trigonal TiSnPtS6 (titanium tin platinum sulfide) (P3m1), in the HfSnPtS6 lattice / r²SCAN+D3(BJ) / average nearest-neighbor distance ⟨d_NN⟩: 2.475 Å / average distance from the Ti site to its 6 nearest neighbors: 2.468 Å
TiAu4 (I4/m), -1.5% uniaxial strain along [100] / HSE06 hybrid DFT / density of states within about 0.2 eV of the Fermi energy: 0.384 states/eV per atom / strain energy: 0.776 meV atom⁻¹ / axial stress under uniaxial loading (tensile positive): -0.855 GPa
rhombohedral RbBiIn2I6 (rubidium bismuth indium iodide) (R3) / HSE06 hybrid DFT / frequency of the lowest Γ-point optical mode (negative values denote imaginary frequencies): 22.68 1/cm
tetragonal VSe2 (vanadium selenide) (P4_2/mnm) / LDA+U / density of states within about 0.2 eV of the Fermi energy: 0.516 states/eV per atom / spin polarisation of the electronic states near the Fermi level: 66.85 % / maximum spin magnetic moment on a single atom: 1.455 μB
tetragonal Au2CdSiTe4 (I-4) / r2SCAN meta-GGA / mass per unit volume: 7.027 g/cm^3 / average nearest-neighbor distance ⟨d_NN⟩: 2.641 Å / lattice constant a: 6.290 Å / c: 12.48 Å / average distance from the Cd site to its 4 nearest neighbors: 2.829 Å
tetragonal Nb2VSi2 (niobium vanadium silicide) (P4/mbm) / HSE06 hybrid DFT / calculated bandgap: 0.00 eV
hexagonal PdAg intermetallic (P-6m2) / DFT-LDA / density of states within about 0.2 eV of the Fermi energy: 0.460 states/eV per atom / average electron speed at the Fermi level: 7.001 10⁵ m/s
Mg3Hf2Ru (P4/mmm) / PET-OMat-S (machine-learned potential) (remark: without LO-TO splitting) / top zone-centre optical mode: 230 1/cm